Simulation summary

triclinic C₄H₅BrN₂O in P1̄, at 3 GPa by rVV10 -> hole effective mass (harmonic mean over directions) 2.333 m₀
21R-silicon carbide, +6.75% shear strain between [1-100] and [0001] by DFT (PBEsol) -> hole effective mass (harmonic mean over directions) 0.568 m₀, E(ε) − E(0) 23.61 meV/atom, shearing stress (τ) 10.78 GPa; vs measured: unstrained SiC (α, P63mc): hole mass 1 m_e (weighted average)
monoclinic C₆H₈I₂N₂Ni in P2/c by r²SCAN+rVV10 (remark: doubtful) -> hole effective mass (harmonic mean over directions) 3.988 m₀
orthorhombic sodium zinc bromide Na₂ZnBr₄ in Cmmm, -1% biaxial strain in the (001) plane by r2SCAN meta-GGA (remark: doubtful) -> hole effective mass (harmonic mean over directions) 3.309 m₀
monoclinic scandium gallium aluminum nitride ScGa₃Al₃N₇ in Cm, -3% uniaxial strain along [010] by r2SCAN meta-GGA -> hole effective mass (harmonic mean over directions) 0.941 m₀, E(ε) − E(0) 10.03 meV/atom, uniaxial tensile stress (negative in compression) -9.363 GPa
monoclinic SiIBr₂ in C2/m by r²SCAN+D3(BJ) -> hole effective mass (harmonic mean over directions) 1.794 m₀
α-AgGaO2 in R-3m, +2.25% biaxial strain in the (0001) plane by GLLB-SC (remark: doubtful) -> hole effective mass (harmonic mean over directions) 1.252 m₀
tetragonal K₅AgO₂Po in P4/mmm by AK13 (remark: doubtful) -> hole effective mass (harmonic mean over directions) 3.487 m₀
C6H8O4 in P1, at 4 GPa by DFT-LDA (remark: doubtful: the cell's symmetry or starting geometry may have kept it from a lower structure) -> hole effective mass (harmonic mean over directions) 4.075 m₀
hexagonal lithium beryllium phosphide LiBeP in P6₃/mmc by DFT-LDA -> hole effective mass (harmonic mean over directions) 0.471 m₀
monoclinic C₈H₆Se₂ in P2₁/c by r²SCAN+D3(BJ) -> hole effective mass (harmonic mean over directions) 2.304 m₀
LaCuOTe in P4/nmm by r²SCAN+D4 -> hole effective mass (harmonic mean over directions) 0.473 m₀
triclinic C₇H₅Br₂NO₂ in P1̄, +3% uniaxial strain along [001], other dimensions held by r²SCAN+D3(BJ) -> hole effective mass (harmonic mean over directions) 2.959 m₀
monoclinic InAsS₂ in C2/m by r2SCAN meta-GGA -> hole effective mass (harmonic mean over directions) 0.789 m₀
triclinic C₁₀H₂₄Cu₂N₄O₈ in P1̄, at 2 GPa by MVS (remark: not the ground state; doubtful) -> hole effective mass (harmonic mean over directions) 3.200 m₀
monoclinic C₆H₄ClNO in P2₁ by mTASK (remark: doubtful) -> hole effective mass (harmonic mean over directions) 3.974 m₀